*MoBr4 → *MoBr3 + *Br on Mo(110) predosed with oxygen to 10.7 atoms nm⁻² (1.12 nm² cell) was studied in harmonic transition-state theory on optB88-vdW//rev-vdW-DF2 (remark: the same calculation in rev-vdW-DF2 missed its lab check on clean surfaces' barriers; the layer has a lower arrangement that the search missed; the layer rearranges into a higher form than its reference, and a lower one may exist; may be too fast, as any rise to the separated fragments isn't counted), where its log10 of the reactive sticking probability at 300 °C, assuming no blocking by the layer equals 0.0. the reaction Ir(MeCp)(cod)* → Ir(cod)* + (MeCp)* on Ir(211) precovered with 5.5 H per nm² (1.82 nm² cell, cod: 1,5-cyclooctadiene) was studied in harmonic transition-state theory on r²SCAN+rVV10//rev-vdW-DF2 (remark: the same calculation in rev-vdW-DF2 missed its lab check on clean surfaces' barriers; any barrier to entering the layer is left out; may be too fast, as any rise to the separated fragments isn't counted), where its log10 of the reactive sticking probability at 300 °C, assuming no blocking by the layer equals 0.0. Within harmonic transition-state theory on rev-vdW-DF2, CH3OH* → CH2OH* + H* on EtCp-precovered Ru(10-15) (1.8 EtCp/nm²) (1.69 nm² cell) (remark: this method missed its lab check on clean surfaces' barriers; any barrier to entering the layer is left out) is found to have a log10 of the reactive sticking probability at 300 °C, assuming no blocking by the layer of -1.3. Within harmonic transition-state theory on RPBE//rev-vdW-DF2, SiH2I2* → SiHI2* + H* on I-precovered, Si-terminated tetragonal WSi2(112) (5.6 I/nm²) (1.24 nm² cell) (remark: the layer has a lower arrangement that the search missed; the barrier may be too high, as the path starts above the reactants' lowest state; the surface itself rearranges; the layer rearranges into a higher form than its reference, and a lower one may exist; may include a further rebuilding of the surface; a lower path, on which other bonds change too, may exist) is found to have a log10 of the reactive sticking probability at 300 °C, assuming no blocking by the layer of -37.5. the reaction RhCl(CO)2* → Rh(CO)2* + Cl* on Al/Rh-terminated RhAl(110) precovered with 5.9 CH3 per nm² (1.01 nm² cell) was studied in harmonic transition-state theory on rev-vdW-DF2 (remark: this method missed its lab check on clean surfaces' barriers; any barrier to entering the layer is left out; no saddle, as the path falls straight to the products; may be too fast, as any rise to the separated fragments isn't counted), where its log10 of the reactive sticking probability at 300 °C, assuming no blocking by the layer equals 0.0. Within harmonic transition-state theory on r²SCAN+rVV10//rev-vdW-DF2, the NbSi2(10-12) surface reaction SiH3N(CH3)2* → SiH2N(CH3)2* + H* (Si-terminated slab, 13.7 at./nm² of preadsorbed Si) (1.53 nm² cell) (remark: the same calculation in rev-vdW-DF2 missed its lab check on clean surfaces' barriers; the layer has a lower arrangement that the search missed; the barrier may be too high, as the path starts above the reactants' lowest state; may be too fast, as any rise to the separated fragments isn't counted) is found to have a log10 of the reactive sticking probability at 300 °C of -4.1. Within harmonic transition-state theory on rev-vdW-DF2, the reaction AlCl3* → AlCl2* + Cl* on Al-terminated θ-CuAl2(001) precovered with 2.2 hfac per nm² (1.83 nm² cell, hfac: hexafluoroacetylacetonate) (remark: this method missed its lab check on clean surfaces' barriers; the surface itself rearranges; counts from the reactant's rearranged layer; the search may have missed a lower arrangement of the layer; may be too fast, as any rise to the separated fragments isn't counted) is found to have a log10 of the reactive sticking probability at 300 °C, assuming no blocking by the layer of 0.0. Within harmonic transition-state theory on RPBE//rev-vdW-DF2, the reaction Si3H8* → SiH3SiHSiH3* + H* on Si-terminated MnP-type RhSi(011) (axes b < a < c) precovered with 4.4 PF3 per nm² (1.58 nm² cell) is found to have a log10 of the reactive sticking probability at 300 °C, assuming no blocking by the layer of -23.3. the reaction Rh(hfac)(CO)2* → Rh(hfac)(CO)* + CO* on Rh(211) precovered with 5.6 CO per nm² (1.78 nm² cell, hfac: hexafluoroacetylacetonate) was studied in harmonic transition-state theory on RPBE//rev-vdW-DF2 (remark: may be too fast, as any rise to the separated fragments isn't counted), where its log10 of the reactive sticking probability at 300 °C, assuming no blocking by the layer equals -24.0. the reaction Si3H8* → SiH3SiHSiH3* + H* on Si-terminated C54-TiSi2(111) precovered with 15.4 F per nm² (1.36 nm² cell) was studied in harmonic transition-state theory on RPBE//rev-vdW-DF2 (remark: the layer has a lower arrangement that the search missed; the surface itself rearranges; counts from the reactant's rearranged layer; the top may be too high, as its layer is in a higher form than the reactant's; may include a further rebuilding of the surface), where its log10 of the reactive sticking probability at 300 °C, assuming no blocking by the layer equals -31.5. the reaction Al(CH3)2Cl* → Al(CH3)Cl* + CH3* on Al-terminated γ-TiAl(110) precovered with 8.8 Cl per nm² (1.37 nm² cell) was studied in harmonic transition-state theory on r²SCAN+rVV10//rev-vdW-DF2 (remark: the same calculation in rev-vdW-DF2 missed its lab check on clean surfaces' barriers; the layer has a lower arrangement that the search missed; the barrier may be far too high, as the path may not begin at the reactant's lowest pose; the saddle has no imaginary mode on a rigid slab; the surface itself rearranges; counts from the reactant's rearranged layer; the top may be too high, as its layer is in a higher form than the reactant's; the search may have missed a lower arrangement of the layer; may include a further rebuilding of the surface; the layer is metastable; the saddle is mainly another motion than the bond's breaking; the slab's lower magnetic state isn't used; may be too fast, as any rise to the separated fragments isn't counted), where its log10 of the reactive sticking probability at 300 °C, assuming no blocking by the layer equals -17.7. Within harmonic transition-state theory on rev-vdW-DF2, the reaction AlH3(N(CH3)3)* → AlH2(N(CH3)3)* + H* on Al/Sc-terminated Al3Sc(111) precovered with 2.5 Me-amd per nm² (2.03 nm² cell, Me-amd: N,N'-dimethylacetamidinate) (remark: this method missed its lab check on clean surfaces' barriers; the layer rearranges into a higher form than its reference, and a lower one may exist; may be too fast, as any rise to the separated fragments isn't counted) is found to have a log10 of the reactive sticking probability at 300 °C, assuming no blocking by the layer of 0.0. Co(CH2CHCH2)(CO)3* → Co(CH2CHCH2)(CO)2* + CO* on CoSi2(111) with Si termination and a CH2CHCH2 precoverage of 6.1 per nm² (1.49 nm² cell) was studied in harmonic transition-state theory on RPBE//rev-vdW-DF2 (remark: the surface itself rearranges; a lower path may have been missed; may be too fast, as any rise to the separated fragments isn't counted), where its log10 of the reactive sticking probability at 300 °C, assuming no blocking by the layer equals -14.3. Within harmonic transition-state theory on rev-vdW-DF2, the Mo3Si(110) surface reaction MoOCl4* → MoCl4* + O* (Si-terminated slab, 8.9 at./nm² of preadsorbed Si) (1.35 nm² cell) (remark: this method missed its lab check on clean surfaces' barriers; the surface itself rearranges; only an estimate, as no saddle converged; may be too fast, as any rise to the separated fragments isn't counted) is found to have a log10 of the reactive sticking probability at 300 °C of 0.0. Within harmonic transition-state theory on RPBE//rev-vdW-DF2, the reaction Ru(chd)(CO)3* → Ru(CO)3* + chd* on Al-terminated RuAl(100) precovered with 22.3 Ru per nm² (1.61 nm² cell, chd: 1,3-cyclohexadiene) (remark: the barrier may be too high, as the path starts above the reactants' lowest state; the program warned about an electronic state; the search may have missed a lower arrangement of the layer; may be too fast, as any rise to the separated fragments isn't counted) is found to have a log10 of the reactive sticking probability at 300 °C of 0.0. the elementary step SiH3CH3* → CH3* + SiH3* on the Si-terminated tetragonal MoSi2(112) slab bearing 4.0 N(CH3)2 species per nm² (1.24 nm² cell) was studied in harmonic transition-state theory on RPBE//rev-vdW-DF2 (remark: the barrier may be too low, as DFT didn't follow the whole path), where its log10 of the reactive sticking probability at 300 °C, assuming no blocking by the layer equals -23.2.